First-principles data

r2SCAN+rVV10 run on CsPrBr4 (No. 125) finished: energy separation to the next conduction band at the CBM = 0.45 eV, minimum energy spacing between the highest and second-highest valence bands near the band edge = 0.00 eV, minimum eigenvalue of the hole effective-mass tensor = 1.90 m₀, magnitude of the exchange splitting of the valence band edge = 0.00 eV, VB1–VB2 splitting at the VBM = 0.00 eV